Crystal, Space group, System, Functional, Remark, Result
amorphous In-Ga-Zn-O (In:Ga:Zn = 3:1:2), -, "O atom (bonded to 3 In and 1 Zn; 3.96 Å from the defect) at interstitial H (charge +1; as a hydroxyl; nearest metals Zn at 2.4 Å, In at 2.5 Å, Zn at 2.7 Å, In at 2.8 Å and Ga at 2.8 Å)", r2SCAN, such values missed their lab check; a learned potential made the glass, ¹⁷O quadrupole coupling constant (C_Q) 2.11 MHz; electric field gradient asymmetry parameter 0.12
surface reaction CH3CH2I_ads → C2H5_ads + I_ads on Rh(111) with 3.0 × 10¹⁴ cm⁻² of preadsorbed PF3, -, 1.01 nm² cell, rev-vdW-DF2, -, "d_TS(C-I), breaking bond 2.62 Å; ν_imag of the transition state (magnitude, slab frozen) 287 1/cm; net Bader charge of the adsorbate at the transition state 0.26 e; ZPE(TS) − ZPE(reactant state) -0.08 eV"
h-boron nitride, -, "O_N–V_B, at the measured lattice, charge 0, spin 1, about C2v symmetry, nucleus: B with 3 N at 1.40 to 1.45 Å, 1.4 Å from the atom with the most spin, mean of 2 alike", DD-PBE0 on HSE06 geometries, -, ¹¹B isotropic HFCC -6.38 MHz; A_dip(¹¹B) (A∥ = A_iso + 2A_dip) 3.57 MHz; boron-11 quadrupole coupling constant (QCC) 3.50 MHz; spin-up minus spin-down electron count in the atom's Voronoi cell 0.006 electrons
α-cristobalite SiO2(101) surface with 4.9 single silanols/nm², -, "etch step (*O)3SiCl + HCl(g) + H2O(g) → (*O)2SiCl2 + *OH + H2O(g) (HCl breaking the Si-O back bond, with H2O as the proton's relay), 1.63 nm² cell", rev-vdW-DF2//r2SCAN+rVV10, r2SCAN+rVV10 missed its lab check on barriers; a higher saddle may lie on the way; a lower path may exist, transition-state energy relative to the separated reactants 0.88 eV; activation energy of the reverse reaction starting from the adsorbed products 0.28 eV
molybdenum, Im-3m, "ordered alloy with Zr on 1 of 16 Mo sites, neutral Mo15Zr cell of symmetry Pm-3m", r2SCAN, -, mean lattice parameter ⟨a⟩ (host-cell basis) 3.172 Å
adsorbate-free Ru(0001), -, "band of the rock of CH3 bonded to N (the 2nd highest in wavenumber of 3 such; one mode per cell) at the reacting site before the step NMe2* → NMe* + CH3* (earlier: NMe2 is adsorbed alone), 1.0 nm² cell", r2SCAN+rVV10, such values missed their lab check in r2SCAN+rVV10, harmonic wavenumber 1112 1/cm; harmonic frequency ω of the deuterated analog (D for H) 910 1/cm
nitrided SiO2 on Si(001), -, "Si atom (bonded to 1 H at 1.52 Å, 1 O at 1.65 Å and 2 Si at 2.33 to 2.34 Å; bonded to the added H; 1.3 Å into the Si from the interface) at a regular Si-Si bond with added H and OH (charge 0; 1.0 Å into the Si from the interface) in a stack", PBEsol ΔSCF on HSE06 geometries, atoms' shifts narrowly missed their lab check; one small model of the interface; the frozen core made Si's shifts 12% too large in test molecules, "ΔBE (Si 2p, same atom, with defect minus without) 0.08 eV; initial-state Si 2p binding energy shift relative to the same atom in the defect-free structure -0.11 eV; final-state relaxation contribution to the Si 2p BE shift vs. the same atom with no defect 0.19 eV"
amorphous Al2O3 with 7.2 OH groups/nm², -, "Hf atom (in C16H41HfN4; bonded to 4 N, and to O of the surface) of reacted Hf(NEt2)4 (turned into C16H41HfN4 (with H from the slab, on O)), coverage 0.45 per nm²", PBEsol ΔSCF on r2SCAN+rVV10 geometries, "its lab check passed, but had no case like this; one small patch, and a learned potential made the glass; the surface is metastable, as it has a lower form; its calibration, in a metal, may not carry over; other products may be lower; less sure for a transition metal in a compound", binding energy E_b of the hafnium 4f7/2 level with respect to the vacuum level of the surface without adsorbates (calibrated to one measured line) 19.73 eV
"Sc2O3 (bixbyite), (111) surface, no adsorbates", -, "reaction Sc(OCH3)3* + 3 H* (on O) → Sc vacancy holding 3 H + Sc(OCH3)3(g) at a top Sc atom (originally bonded to 5 O), 1.67 nm² cell", ωB97M-V//r2SCAN+rVV10, not checked against measurements, E_des of the etch product 6.30 eV
In-Ga-O in the amorphous phase (In:Ga at. ratio 3:1), -, "O atom (bonded to 2 In and 2 Ga; 2.46 Å from the defect) at an O vacancy holding two H (charge +2; as one H on metal and a hydroxyl; the missing O was bonded to 3 In and 1 Ga; nearest metals Ga at 2.0 Å, In at 2.1 Å, In at 2.2 Å, In at 2.4 Å and In at 3.6 Å)", LAK on r2SCAN geometries, "such values missed their lab check; a learned potential made the glass; the sign means little, as η is near 1", ¹⁷O quadrupole coupling constant (C_Q) -3.09 MHz
gas-phase dissociative ionization e⁻ + SbMe2(NiPr2) → SbMe2⁺ + NiPr2 + 2 e⁻, -, -, PBE0-D3(BJ)//ωB97X-D3(BJ), not checked against measurements, "E_th (thermochemical, 0 K) 9.60 eV"
ruthenium monosilicide, Pm-3m, "vanadium-on-Si substitution, rich limits set by the pure elements or spontaneous vacancies, ignoring other compounds", optB86b-vdW on r2SCAN geometries, not checked against measurements; the lone guest isn't fully relaxed; a moment differs between the k-meshes, "solution energy of V under Ru-rich conditions, relative to bulk V -0.07 eV; solution energy of V under Si-rich conditions, relative to bulk V 0.53 eV"
amorphous In-Ga-Zn-O (In:Ga:Zn = 1:3:2), -, "Ga atom (neighbours O at 1.81, 1.83, 1.91 and 1.95 Å; nearest metal Zn at 2.96 Å; 3.86 Å from the defect) at interstitial H (charge +1; as a hydroxyl; nearest metals Ga at 2.3 Å, Ga at 2.4 Å, Zn at 2.5 Å, Zn at 2.9 Å and Ga at 3.1 Å)", HSE06 ΔSCF on r2SCAN geometries, "not checked against measurements; a learned potential made the glass; includes a lasting rearrangement of the glass; without the cell's charged background, about 0.2 eV higher per unit of positive charge", Ga 2p core-level binding energy shift relative to the Ga average in the defect-free film 0.40 eV
the reaction SiHCl3* → SiHCl2* + Cl* on Si-terminated NiSi2(111) precovered with 8.7 Cl per nm², -, 1.15 nm² cell, rev-vdW-DF2, "the barrier may be too high, as the path starts above the reactants' lowest state; the surface itself rearranges; the layer rearranges into a higher form than its reference, and a lower one may exist", "d_TS(Si-Cl), breaking bond 2.35 Å; ν_imag of the transition state (magnitude, slab frozen) 113 1/cm; net Bader charge of the adsorbate at the transition state -0.23 e; ZPE(TS) − ZPE(reactant state) -0.03 eV"
amorphous In-Ga-Zn-O (In:Ga:Zn = 2:1:3), -, "O atom (bonded to 4 In; 3.93 Å from the defect) at an O vacancy with one H 2.6 Å away (charge -1; as H on metal; the missing O was bonded to 3 In and 1 Zn; the metals nearest to the vacant site are In at 1.8 Å, Zn at 2.3 Å, In at 2.3 Å, In at 2.6 Å and Zn at 2.8 Å)", r2SCAN, "such values missed their lab check; a learned potential made the glass; it may ionize in a larger cell; metals trap two of the electrons, and in HSE06 such forms are almost never as stable as charge +1", ¹⁷O quadrupole coupling constant (C_Q) -2.38 MHz; electric field gradient asymmetry parameter 0.61
reaction of adsorbed 1-dimethylamino-2-propoxide with CH3CH2OH* to form adsorbed 1-dimethylamino-2-propanol and CH3CH2O* on Cu(111), -, "Hdmap: 1-dimethylamino-2-propanol, dmap: 1-dimethylamino-2-propoxide", optB88-vdW//rev-vdW-DF2, not checked against measurements, reaction energy with each species adsorbed separately 0.19 eV